In2TeSe (R3m, no. 160), freestanding sheet, 2-layer | PBE+D3(BJ) | theoretical minimum direct band gap: 0.908 eV
Cu2WP2Cl2, Ta replacing W (Ta_W) in a sheet, 1 out of 4 | PW91 (remark: doubtful) | conduction band minimum below the vacuum level: 4.34 eV
WGeSi (C2/m), neutral W vacancy, 36-atom cell | r2SCAN | mean radial displacement of the defect's first coordination shell (positive outward): -0.043 Å | largest displacement of a host atom: 0.132 Å
BaSrHfTiO6 (P4/nmm, no. 129) | HSE06 | theoretical E_gap: 3.34 eV
YNbO4 (P2/c) | PBEsol | polycrystalline transverse sound velocity: 3.512 km/s | Debye temperature (elastic): 510.5 K
α-GeTe (R3m), (11-20) surface, 8.3 Å film | optB88-vdW | conduction band minimum below the vacuum level: 4.01 eV; vs experimental value: GeTe (R3m): electron affinity = 4.2 eV (2e+20 carriers per cm³, from Al-Al2O3-GeTe junction, tunnelling)
AuAg6 (R-3), (11-20) surface, 7.6 Å film | PBE | density of electronic states g(E) within roughly 0.2 eV on either side of the Fermi level: 0.250 states/eV per atom
MoTe2 (molybdenum ditelluride), Bi replacing Mo (Bi_Mo) in a sheet, 25% Bi substitution | PBEsol (remark: doubtful) | work function φ: 4.61 eV
SnAl2 (P6222, no. 180) | PBEsol | length of lattice vector a: 5.147 Å | lattice parameter c: 7.906 Å | density: 4.742 g/cm^3 | mean nearest-neighbour distance: 2.941 Å | minimum nearest-neighbour distance: 2.931 Å
Pd2LiBi (Fm-3m, no. 225) | SevenNet-l3i5 (machine-learned potential) | formation energy: -0.44 eV per atom
RuFe2 (Fmmm, no. 69) | PBE | density of electronic states g(E) within roughly 0.2 eV on either side of the Fermi level: 1.100 states/eV per atom | mean Fermi speed: 3.379 10⁵ m/s | near-EF spin polarization: 17.75 % | maximum atom-resolved spin moment: 2.562 μB
cubic silicon diphosphide (001), film 11.4 angstroms in thickness | optB88-vdW | density of electronic states g(E) within roughly 0.2 eV on either side of the Fermi level: 0.080 states/eV per atom
La4O2Se3S (Pmc21) | PBEsol | reciprocal of the direction-averaged inverse hole effective mass: 0.902 m₀ | enthalpy of mixing ΔH_mix from the Pnma end members La2OS2 and La2OSe2: 7.645 meV/atom
Ga2AlN3 (010) (Imm2, no. 44), film 14.2 angstroms in thickness | PBEsol | VBM depth below vacuum: 5.94 eV
BiSb (bismuth antimonide) (R3m, no. 160), (11-20) surface, film 11.2 angstroms in thickness | PET-MAD-S 1.6 (machine-learned potential) | γ_surf: 0.58 J m-2
CaHfIrZn (110) (F-43m, no. 216), film 7.0 angstroms in thickness | PBE | work function φ: 2.87 eV